Simulation summary

AlCu<sub>9</sub> (Pmma) | r2SCAN | theoretical density 8.49 g cm⁻³ | energy above the lowest-energy combination of other phases 23 meV/atom | cohesive energy 3.92 eV per atom | DOS at E<sub>F</sub> 0.26 per eV per atom
Ti<sub>3</sub>PtSr<sub>4</sub>O<sub>12</sub> (P4/mnc), Na<sub>Sr</sub> center | the study of a defect (r2SCAN, against HSE06's band edges, with one trapped carrier's self-interaction removed) | energy of formation of the defect with the Fermi energy at the gap centre, in the growth limit that favours it 0.83 eV
AlGaFeSe<sub>4</sub> (I-4) | r2SCAN | theoretical density 4.55 g cm⁻³ | energy above the lowest-energy combination of other phases 11 meV/atom | cohesive energy 3.75 eV per atom
MgZr16CdC8Te6 (P-6) | r2SCAN | net magnetization 0.00 Bohr magnetons per atom
BeCdS<sub>2</sub> (Pna2<sub>1</sub>), (100) surface | r2SCAN | surface energy σ 0.48 J m-2
Sn<sub>5</sub>Ru<sub>8</sub>Ta<sub>3</sub> (Cm) | r2SCAN | theoretical density 12.19 g cm⁻³ | energy above the lowest-energy combination of other phases 14 meV/atom | cohesive energy 5.94 eV per atom | DOS at E<sub>F</sub> 0.25 per eV per atom
GeSiO<sub>4</sub> (I4<sub>1</sub>md) | HSE06 | calculated smallest valence-to-conduction band separation at the same k-point 5.35 eV | theoretical density 5.36 g cm⁻³ | energy above the lowest-energy combination of other phases 114 meV/atom
Sr7Ga2Te8 (R-3m) | r2SCAN | net magnetization 0.00 Bohr magnetons per atom
Al<sub>8</sub>Be<sub>4</sub>Mg<sub>4</sub>LaSrBaCsN<sub>16</sub> (I-4) | r2SCAN | volume 11.7 Å^3/atom
Pt<sub>2</sub>Bi<sub>2</sub>O<sub>7</sub> (Fd-3m) | the study of doping limits (r2SCAN, against HSE06's band edges) | p-type doping limit relative to the valence band maximum 0.99 eV | n-type doping limit below the CBM 0.69 eV
TaLi<sub>11</sub>CsSb<sub>3</sub>S<sub>16</sub> (P2<sub>1</sub>) | r2SCAN+rVV10 | net magnetization 0.00 Bohr magnetons per atom
InBr (Cmcm), (010) surface | HSE06, as a correction to r2SCAN+rVV10 | HSE06 depth of the valence band maximum below the vacuum level 4.33 eV | EA (HSE06, most stable surface) 3.10 eV